Computed values

r²SCAN on r²SCAN+rVV10 geometries run on bare TiN(100), surface Ti atom (bonded to 5 N, and to O of the adsorbate; 0.1 Å below the adsorbate-free surface's top heavy atom) beside intact adsorbed COS, coverage 0.86 per nm² finished: ground-state Bader charge of Ti = 1.91 e, final-state Bader charge of Ti, including the core-hole charge = 1.53 e